* Sn4Ga3AgSr2 (space group #115): DFT-r2SCAN zz component of the Sr electric-field-gradient tensor in its principal axis system -1.01 ×10²¹ V/m², (Vxx − Vyy)/Vzz at the Sr site 0.12, Sr NQCC (absolute value) 7.47 MHz, Sr NQR frequency ν_NQR (highest line) 1.24 MHz, zz component of the Ag electric-field-gradient tensor in its principal axis system -2.95 ×10²¹ V/m², (Vxx − Vyy)/Vzz at the Ag site 0.00
* Ba3SiO5 (space group P-43m): DFT-r2SCAN zz component of the Ba electric-field-gradient tensor in its principal axis system -10.1 ×10²¹ V/m², (Vxx − Vyy)/Vzz at the Ba site 0.00, Ba NQCC (absolute value) 57.7 MHz, Ba NQR frequency ν_NQR (highest line) 28.8 MHz, zz component of the Si electric-field-gradient tensor in its principal axis system 0.00 ×10²¹ V/m²